We ran PBEsol on KFe2IO6 (R3) (remark: without LO-TO splitting) and found that its ω_max(Γ) is 669 cm⁻¹.
When TiMoGe2Si2 (Amm2) (+1% uniaxial strain along [001]) is calculated with CHGNet 0.3.0 (machine-learned potential) (remark: without LO-TO splitting), the ω_max(Γ) is 246 cm⁻¹.
When Sr2AuAl (R3m) is calculated with r2SCAN (remark: without LO-TO splitting), the ω_max(Γ) is 258 cm⁻¹.
When VB2 (R-3m) (keeping the CrB2 lattice) is calculated with MACE-MPA-0 (machine-learned potential) (remark: without LO-TO splitting), the ω_max(Γ) is 984 cm⁻¹.
We ran HSE06 on NbRhCu4 (F-43m) (under an applied pressure of 9 GPa) (remark: without LO-TO splitting) and found that its ω_max(Γ) is 410 cm⁻¹.
When Ir5RhSi4 (C2/m) (+2.4% biaxial strain in the (001) plane) is calculated with PET-OMat-S (machine-learned potential) (remark: without LO-TO splitting), the ω_max(Γ) is 441 cm⁻¹.
We ran optPBE-vdW on HfTaNi4Si4 (Cmmm) (under an applied pressure of 20 GPa) (remark: without LO-TO splitting) and found that its ω_max(Γ) is 604 cm⁻¹.
When Mn2FeGe (F-43m) is calculated with r2SCAN (remark: without LO-TO splitting), the ω_max(Γ) is 285 cm⁻¹.